Calculated properties

Crystal & System & Functional & Remark & Theoretical change in E_g with doping (host-like valence edge to host-like conduction edge) [eV] \\
\hline
N-doped HfS2 (P3̅m1), 5.56% N_S, 1.7×10²¹ cm⁻³ & bulk layered host at its undoped r2SCAN+rVV10 lattice constants, regularly spaced neutral dopants, without spin-orbit effects & TASK on r2SCAN+rVV10 geometries & the same calculation in HSE06 missed its lab check & 0.278 \\
P42/mnm phase of SnO2 in which selenium substitutes for 1.04% of the oxygen atoms (5.7×10²⁰ dopants per cm³) & neutral dopant array, unrelaxed cell (undoped r2SCAN lattice), site symmetry m, SOC off & r2SCAN meta-GGA & the same calculation in HSE06 missed its lab check; another form is close in energy, and other methods may prefer it; other states lie between the host-like edges & 0.099 \\
2H-MoS2 (space group P63/mmc) doped with 2.3×10²¹ cm⁻³ tellurium occupying 6.25% of the sulfur sites & bulk layered host at its undoped r2SCAN+rVV10 lattice constants, regularly spaced neutral dopants, without spin-orbit effects & TASK on r2SCAN+rVV10 geometries & the same calculation in HSE06 missed its lab check; other states lie between the host-like edges; the band edge that is followed isn't the host's outermost in this method & -0.130 \\
AlSb:Mg (F-43m, [Mg] = 1.1×10²¹ cm⁻³, 6.25% of the Al sublattice) & periodically repeated neutral impurity, at the pure host's r2SCAN+rVV10 lattice constants, SOC not included & LAK on r2SCAN geometries & the same calculation in HSE06 missed its lab check & -0.022 \\
S-substituted In2O3 (Ia-3, 4.17% of the O sublattice, dopant concentration 1.9×10²¹ cm⁻³) & periodically doped with neutral impurities, r2SCAN cell parameters from before doping, excluding SOC & HSE06 on r2SCAN geometries & this method missed its lab check; other states lie between the host-like edges & 0.156 \\
anatase-phase TiO2 (space group I41/amd) with 0.781% of the O atoms replaced by F (4.6×10²⁰ cm⁻³) & periodically doped with neutral impurities, r2SCAN cell parameters from before doping, excluding SOC & TASK on r2SCAN geometries & the same calculation in HSE06 missed its lab check & 0.047 \\
4H-SiC:Be (P63mc, [Be] = 1.3×10²¹ cm⁻³, 2.78% of Si sites) & periodically repeated neutral dopants, h site coordinated by 4 C, r2SCAN lattice constants of the pristine host, site symmetry 3m, no SOC & r2SCAN meta-GGA & the same calculation in HSE06 missed its lab check; another form is close in energy, and other methods may prefer it & -0.161 \\
α-Ga2O3 (R-3c) doped with Al on 3.12% of the Ga sites (1.3×10²¹ cm⁻³) & periodically doped with neutral impurities, r2SCAN cell parameters from before doping, excluding SOC & TASK on r2SCAN geometries & the same calculation in HSE06 missed its lab check & 0.034 \\
2H-WSe2 (P63/mmc) substitutionally doped with tellurium to 3.2×10²⁰ cm⁻³ (1% of the selenium sites) & bulk layered host at its undoped r2SCAN+rVV10 lattice constants, regularly spaced neutral dopants, without spin-orbit effects & LAK on r2SCAN+rVV10 geometries & the same calculation in HSE06 missed its lab check & -0.007 \\
2H-WS2 (space group P63/mmc) doped with 2.3×10²¹ cm⁻³ fluorine occupying 6.25% of the sulfur sites & bulk layered, fixed cell of the undoped crystal (r2SCAN+rVV10), periodic neutral dopants, mirror-only m site, SOC excluded & r2SCAN on r2SCAN+rVV10 geometries & not checked against measurements; another form is close in energy, and other methods may prefer it; other states lie between the host-like edges & 0.018 \\
2H-WS2 (P63/mmc) with Sb on 6.25% of the S sites (2.3×10²¹ cm⁻³) & bulk layered crystal, periodic array of neutral dopants, at the undoped r2SCAN+rVV10 lattice, no spin-orbit coupling & TASK on r2SCAN+rVV10 geometries & not checked against measurements; its carriers are neither clearly free nor bound & -0.202 \\
cubic BN (F-43m) with C on 3.12% of the N sites (2.7×10²¹ cm⁻³) & periodic array of neutral dopants, at the undoped r2SCAN lattice, site symmetry -43m, no spin-orbit coupling & HSE06 on r2SCAN geometries & this method missed its lab check; another form is close in energy, and other methods may prefer it & -0.342 \\
2H-MoSe2 (P63/mmc) substitutionally doped with bromine to 3.2×10²⁰ cm⁻³ (1% of the selenium sites) & bulk layered host at its undoped r2SCAN+rVV10 lattice constants, regularly spaced neutral dopants, without spin-orbit effects & r2SCAN on r2SCAN+rVV10 geometries & the same calculation in HSE06 missed its lab check & -0.034 \\
4H-SiC:Mn (P63mc, [Mn] = 1.3×10²¹ cm⁻³, 2.78% of Si sites) & ordered array of neutral impurities on quasi-cubic (k) sites, 4 nearest-neighbor C, pure host's r2SCAN lattice, local symmetry 3m, spin-orbit coupling neglected & HSE06 on r2SCAN geometries & not checked against measurements; another form is close in energy, and other methods may prefer it & 0.145 \\
Zn-doped Ge (Fd-3m, 3.12 at.% substitutional Zn, 1.4×10²¹ cm⁻³) & periodically repeated neutral dopants, lattice constants fixed at the undoped r2SCAN values, no SOC, L-point conduction band edge & TASK on r2SCAN geometries & the same calculation in HSE06 missed its lab check; the band edge that is followed isn't the host's outermost in this method & -0.162 \\
crystalline Si3Ge (P-4m2) with 2.5×10²⁰ cm⁻³ of N impurities at 2.08% Ge-site occupancy & ordered alloy, periodic neutral dopants, undoped r2SCAN lattice parameters, site sym. m, w/o SOC & r2SCAN meta-GGA & not checked against measurements; another form is close in energy, and other methods may prefer it; other states lie between the host-like edges & -0.010 \\